{"formula": "polar o-HfO2 with 6.25% of the cations replaced by Er and 1.56% of the O sites left vacant as compensation", "case": "(111) thin film under -2% epitaxial strain, equal biaxial, one Hf30Er2O63 SQS supercell, single-domain, Cartesian 1 along the longest lattice vector of the polar cell, 3 along +P with fluorite as the zero of polarization", "xc": "r2SCAN+rVV10", "remark": "not checked against measurements", "elastic constant C44 [GPa]": 94, "elastic constant C55 [GPa]": 95, "elastic constant C66 [GPa]": 134}
{"formula": "(1,5-cyclooctadiene)(ethylcyclopentadienyl)iridium adsorbed on Ir(111), with a quarter layer of O in fcc hollows (2×2)", "case": "undissociated, 0.98 molecules/nm²", "xc": "rev-vdW-DF2", "remark": "not checked against measurements", "adsorption energy (negative if bound) [eV]": -1.49}
{"formula": "gas-phase reaction CH3NC(CH3)NCO → CH3C(N)NCO + CH3", "xc": "CCSD(T)//PBE0-D3(BJ)", "remark": "not checked against measurements", "reaction enthalpy at 298 K [kJ/mol]": 330.2}
{"formula": "bcc Mo(110) / one sheet of graphene / bcc W(110) junction", "case": "stacking order bottom→top, 8:11:8 surface-cell matching, strains up to 2.3%, each layer's close-packed direction rotated by 11°, then 11°, relative to the one beneath, sheet aligned by its zigzag rows", "xc": "r2SCAN+rVV10", "remark": "an idealized interface; a layer is distorted or partly rebuilt", "interlayer spacing (between the graphene and the upper W) [Å]": 2.45, "shortest C-W distance (between the graphene and the upper W) [Å]": 2.23}
{"formula": "hexagonal Ru", "sg": "P6_3/mmc, #194", "case": "interstitial C-C pair, 96-site cell, pair separation 2.45 Å, 3 common host neighbours, 6 Ru neighbours for each C", "xc": "RPBE on rescaled r2SCAN geometries", "remark": "not checked against measurements; may not be converged with the cell's size", "binding energy (positive if they attract) [eV]": -0.461}
{"formula": "tetragonal thallium telluride (TlTe)", "sg": "I4/mcm, #140", "case": "r2SCAN-optimized geometry", "xc": "LAK + Boltzmann transport with a constant mean free path", "remark": "the same calculation in r2SCAN missed its lab check; without dispersion, so weakly bound layers or chains may lie too far apart; a component's sign depends on the scattering that is assumed; so anisotropic that a polycrystal's value can lie far from the mean", "ordinary weak-field Hall coefficient at 295 K (negative if electron-like) (field along a) [×10⁻¹⁰ m³/C]": 18.7, "ordinary weak-field Hall coefficient at 295 K (negative if electron-like) (field along c) [×10⁻¹⁰ m³/C]": 45.0, "ordinary weak-field Hall coefficient at 295 K (negative if electron-like) (averaged over directions) [×10⁻¹⁰ m³/C]": 27.5}
{"formula": "the 180° domain wall on (10-10) in wurtzite AlN", "case": "the zigzag inversion boundary IDB*, at +3% biaxial strain across the polar axis", "xc": "PBEsol", "remark": "not checked against measurements", "wall energy [mJ/m²]": 213.8, "barrier for the whole wall to move one step [mJ/m²]": 344.6, "change in polarization across the wall [μC/cm²]": 237.9}
{"formula": "vacant Ge site near the interface between a pseudomorphic Si0.75Ge0.25 layer and its Si(001) substrate", "case": "0.7-Å depth into Si0.75Ge0.25 relative to interface 1, bonded to 4 Si atoms", "xc": "HSE06", "remark": "one site in one model; the defect moves or rebonds away from this site; this method missed its lab check", "transition level above valence band of Si0.75Ge0.25 (-1/-2) [eV]": 0.75, "transition level below conduction band of Si0.75Ge0.25 (-1/-2) [eV]": 0.16, "transition level above valence band of Si (-1/-2) [eV]": 1.02, "transition level below conduction band of Si (-1/-2) [eV]": 0.11}
{"formula": "aqueous conversion of [Ni(NO3)(OH)(H2O)4] (octahedral, triplet, ligand bound by 1 O) to [Ni(NO3)(OH)(H2O)3] (square pyramidal, triplet, ligand bound by 1 O)", "case": "balanced by liquid water; ligand, in any protonation state: nitrate", "xc": "PBE0-D3(BJ)/SMD//B3LYP-D4 with no outer waters", "remark": "not checked against measurements", "standard Gibbs energy change at 25 °C [kJ/mol]": 8.5}
{"formula": "amorphous InGaZnO4 of low density (5.24 g/cm³)", "case": "Zn atom (bonded to 4 O; 3.88 Å from the defect) at interstitial H (charge -1; as a hydroxyl; nearest metals Zn at 2.4 Å, In at 2.6 Å, In at 3.0 Å, Ga at 3.2 Å and Ga at 3.2 Å)", "xc": "HSE06 on r2SCAN geometries", "remark": "such values missed their lab check; a learned potential made the glass; metals trap two of the electrons, and in HSE06 such forms are almost never as stable as charge +1; includes a lasting rearrangement of the glass", "quadrupole coupling C_Q of ⁶⁷Zn [MHz]": -11.4}
{"formula": "gaseous BCl2(NH2)", "case": "name: aminodichloroborane", "xc": "PBE0-D3(BJ)//ωB97X-D3(BJ)", "remark": "not checked against measurements; the ion is at best metastable", "anion vertical detachment energy [eV]": 0.80}
{"formula": "bromellite (BeO)", "case": "missing O atom, charge-state-specific ground-state geometry", "xc": "HSE06", "remark": "not checked against measurements", "transition level above valence band (+1/0) [eV]": 4.04, "pressure coefficient of the transition level's height above the valence band (+1/0) [meV/GPa]": -22, "pressure coefficient of the transition level's depth below the conduction band (+1/0) [meV/GPa]": 72}
{"formula": "m-ZrO2", "case": "In-for-Zr substitution, defect charge of -1", "xc": "HSE06", "distance from In to O (the 4th nearest O) [Å]": 2.24, "stretching force constant between In and O (the 4th nearest O) [eV/Å²]": 2.6, "distance from In to O (the 5th nearest O) [Å]": 2.25, "stretching force constant between In and O (the 5th nearest O) [eV/Å²]": 2.3, "distance from In to O (the 6th nearest O) [Å]": 2.27, "stretching force constant between In and O (the 6th nearest O) [eV/Å²]": 1.0}
{"formula": "gas-phase dissociative ionization e⁻ + Bi(OtBu) → Bi + OtBu⁺ (rearranged) + 2 e⁻", "xc": "ωB97M-V//ωB97X-D3(BJ)", "remark": "not checked against measurements", "thermochemical threshold energy at 0 K [eV]": 8.14}
{"formula": "CO/Si(100)-(2×1)-H (one H bonded to each dimer atom)", "case": "undissociated, 0.85 molecules/nm²", "xc": "r2SCAN+rVV10", "remark": "at best metastable, as a reacted form is lower in r2SCAN+rVV10", "deformation energy of the surface [eV]": 0.00, "deformation energy of the adsorbate [eV]": 0.00, "interaction energy of the deformed adsorbate and surface [eV]": -0.15, "nonlocal dispersion term of the adsorption energy [eV]": -0.11, "zero-point energy change on adsorption [eV]": 0.02, "highest harmonic wavenumber of the adsorbate [cm-1]": 2181}
{"formula": "gas-phase DEA reaction TiCl2(OH) + e⁻ → TiCl(OH)⁻ + Cl", "xc": "B2GP-PLYP-D3(BJ)//ωB97X-D3(BJ)", "remark": "not checked against measurements; spin-contaminated", "thermochemical threshold energy at 0 K [eV]": 3.96}
{"formula": "the reaction MoH2Cp2* → MoH2(cyclo[CCHCHCHCH])(Cp)* + H* on Mo(321)", "xc": "rev-vdW-DF2", "remark": "this method missed its lab check; it probably has a faster way to split", "activation barrier from the adsorbed reactant [eV]": 0.39, "energy of the transition state relative to the gas-phase reactant [eV]": -4.17}
{"formula": "SiO2(101) (α-cristobalite, single SiOH: 4.9 nm⁻²)", "case": "I atom (in H2ISi; bonded to Si; accepting an H bond from O) of the adsorbed product of the step O-H* + SiH2I2 → O-SiH2I* + HI, surface concentration Γ = 0.61 nm⁻²", "xc": "PBEsol ΔSCF on r2SCAN+rVV10 geometries", "remark": "not checked against measurements; the product may have lower forms", "core-level I 3d5/2 binding-energy shift (relative to I bonded to Si in gaseous SiH2I2) [eV]": -0.41}
{"formula": "β-Si3N4", "case": "C-for-N substitution neighboring a C-for-N substitution, charge -1, spin 1/2, on the N site with 3 Si at a mean 1.73 Å and the N site with 3 Si at a mean 1.73 Å, about C3h symmetry, nucleus: Si with 3 N at 1.74 to 1.76 Å and 1 C at 1.78 Å, 1.78 Å from the atom with the most spin, mean of 6 alike", "xc": "r2SCAN on HSE06 geometries", "remark": "this charge is never the stable one; the isotropic part lacks core polarization", "isotropic ²⁹Si hyperfine coupling a [MHz]": 20.6, "axial ²⁹Si hyperfine coupling b (A∥ = a + 2b) [MHz]": -1.63}
{"formula": "substrate-free 1L 2H-WTe2 with one O adatom", "xc": "HSE06", "remark": "the same atoms are lower as another defect; not checked against measurements", "binding energy of the free neutral atom to the sheet (positive if bound) [eV]": 2.40}
{"formula": "Pca2_1 Hf0.5Zr0.5O2 (011) slab in vacuum (6 cation layers)", "case": "polar axis [001], Hf planes alternating with Zr planes, adsorbed F⁻ (positive face) and F on O sites (negative face), each at a coverage of 1 per 37 Å²", "xc": "one-shot HSE06 on r2SCAN+rVV10 orbitals and geometries", "remark": "not checked against measurements; the k-mesh can miss a band edge", "electron affinity (from the bulk band edge, polarization's positive face) [eV]": 3.49, "electron affinity (from the bulk band edge, polarization's negative face) [eV]": 1.60}
{"formula": "cleavage of one H atom from adsorbed CH2CH to form CH2C* and H* on the Sc/Si termination of ScSi(010) (axes chosen so that c < a < b)", "xc": "r2SCAN+rVV10//rev-vdW-DF2", "remark": "the same calculation in rev-vdW-DF2 missed its lab check", "activation barrier from the adsorbed reactant [eV]": 0.95}
{"formula": "MoOCl3 on the Si-terminated (110) surface of Mo5Si3", "xc": "rev-vdW-DF2", "remark": "a bond is so stretched that an adsorbate may be little more than its pieces", "shortest bond from adsorbate Mo to surface Si [Å]": 2.44, "shortest bond from adsorbate Mo to surface Mo [Å]": 2.99, "shortest bond from adsorbate Cl to surface Mo [Å]": 2.46, "shortest bond from adsorbate O to surface Si [Å]": 1.65, "longest Mo-Cl bond length within the adsorbate [Å]": 2.64, "Mo-O bond length within the adsorbate [Å]": 2.00}
{"formula": "a-AlOF", "case": "ligand transfer F* + Hacac → acac* + HF, which hands acac to a top Al atom (originally bonded to 4 F and 2 O), 1.39 nm^2 surface supercell", "xc": "r2SCAN+rVV10", "remark": "this method missed its lab check on barriers; a higher saddle may lie on the way; a lower path may exist; one site of one small amorphous model; the barrier may be largely the molecule's release from another site; the starting site has a lower form", "activation barrier (from the adsorbed state) [eV]": 2.10, "transition-state energy (relative to the separated reactants) [eV]": 0.67}
{"formula": "hydroxylated (-111) surface of monoclinic HfO2 with 2.3 terminal and 2.3 bridging OH groups per nm²", "case": "O atom (in C2F3O2; bonded to C, and to Hf of the surface; one of 2 alike) of reacted CF3COOH (split into C2F3O2 (on Hf) and H (on O)), surface concentration Γ = 0.76 nm⁻²", "xc": "PBEsol ΔSCF on r2SCAN+rVV10 geometries", "remark": "not checked against measurements; other products may be lower", "core-level O 1s binding-energy shift (relative to O bonded to C in gaseous CF3COOH) [eV]": -1.82}
{"formula": "NaCl-type SrO–BaO superlattice with (111) orientation", "case": "(m, n) = (1, 1) cation layers, stress σ = 0, space group R-3m", "xc": "r2SCAN+rVV10", "remark": "not checked against measurements", "share of O in the valence band edge": 0.90, "share of Ba in the valence band edge": 0.06, "share of Sr in the conduction band edge": 0.49, "share of Ba in the conduction band edge": 0.46, "share of O in the conduction band edge": 0.05}
{"formula": "perovskite BaTiO3 with 2 Hf for Ti in 8 formula units", "case": "one quasi-random cell, stress-free, space group Cm, pseudocubic axes a ≤ b ≤ c", "xc": "r2SCAN+rVV10", "remark": "not checked against measurements; the cell is polar, so this may be a frozen ferroelectric's response; includes local shifts around the defects", "ionic polarization from formal charges [μC/cm²]": 20.2}
{"formula": "interstitial F in amorphous In-Ga-Zn-O with an In:Ga:Zn atomic ratio of 1:4:1", "case": "fluoride site at q = -1, bond lengths F–Ga 1.99 and 2.29 Å, F–Zn 2.08 Å, E_F at the CBM, referenced to ½F2", "xc": "DD-PBE0", "remark": "a learned potential made the glass; not checked against measurements; one site in one model", "formation energy (charge -1) [eV]": -4.34}
{"formula": "amorphous indium gallium zinc oxide with an atomic ratio of In:Ga:Zn = 4:2:3", "case": "O atom (bonded to 3 In; 3.14 Å from the defect) at an O vacancy holding one H (charge -1; as H on metal; the missing O was bonded to 1 In, 1 Ga and 2 Zn; nearest metals Zn at 1.6 Å, In at 2.0 Å, In at 2.2 Å, Zn at 2.3 Å and Ga at 3.0 Å)", "xc": "HSE06 on r2SCAN geometries", "remark": "such values missed their lab check; a learned potential made the glass; it may ionize in a larger cell; metals trap two of the electrons, and in HSE06 such forms are almost never as stable as charge +1", "quadrupole coupling C_Q of ¹⁷O [MHz]": 6.14}
{"formula": "extra Ru atom in organosilicate low-k glass (SiCOH) with one methyl group bonded to each Si", "case": "averaged over the lowest-energy site in each cell", "xc": "HSE06 on r2SCAN geometries", "remark": "not checked against measurements; the glass is a bond-switching model", "transition level above valence band (+2/+1) [eV]": 1.64, "transition level above valence band (+1/0) [eV]": 2.92, "transition level above valence band (0/-1) [eV]": 5.27}
{"formula": "polar orthorhombic (Pca21) ZrO2 with Ce on 3.12% of the cation sites", "case": "stress-free, one quasi-random Zr31CeO64 cell, uniform polarization reversal through the tetragonal structure", "xc": "PBEsol", "remark": "not checked against measurements", "switching barrier [meV per formula unit]": 35.6, "energy of the reversed state relative to the start, with the dopants left in place [meV per formula unit]": -0.1, "spontaneous polarization (half the charge switched along c) [μC/cm²]": 53.0}
{"formula": "clean (11-20) surface of GaN", "case": "reaction Al (adatom) + Ga (top layer) → Al (top layer) + Ga (adatom) (an adatom's exchange into the top layer), periodic surface cell, 1.14 nm²", "xc": "rev-vdW-DF2//r2SCAN+rVV10", "remark": "not checked against measurements", "reaction energy [eV]": -1.72}